{"formula": "gas-phase dissociation Sb(NMe2) → Sb + NMe2", "xc": "CCSD(T)//ωB97X-D3(BJ)", "remark": "not checked against measurements; a ground state's spin is unsure", "bond dissociation energy D_0 [eV]": 1.80}
{"formula": "fcc Cu(111) with 4.5 Cl atoms per nm², deposited at random and annealed", "case": "mean of 2 samples, 89 Å² surface cell", "xc": "LAK + Boltzmann transport", "remark": "the same calculation in r2SCAN missed its lab check", "drift-momentum loss fraction 1 − p on electron scattering (specular = 0)": 0.584, "thickness-normalised excess resistivity Δρ·d for one surface of a thick film [μΩ cm nm]": 6.86}
{"formula": "gas-phase dissociative ionization e⁻ + HfEtCl3 → HfEtCl2⁺ (rearranged) + Cl + 2 e⁻", "xc": "PBE0-D3(BJ)//ωB97X-D3(BJ)", "remark": "not checked against measurements", "thermochemical threshold E_th(0 K) [eV]": 12.08}
{"formula": "a 5-atom Rh cluster on bare TiC(100)", "case": "lowest heaped or upright form", "xc": "r2SCAN+rVV10", "minimum intra-cluster Rh-Rh bond length [Å]": 2.53, "d_min to surface C [Å]": 1.97, "net Bader charge of the cluster [e]": -0.55, "Hirshfeld net spin population N↑ − N↓ of the cluster [μ_B]": 4.8, "adhesion energy relative to the free cluster frozen in its supported geometry (positive = bound) [eV]": 11.29}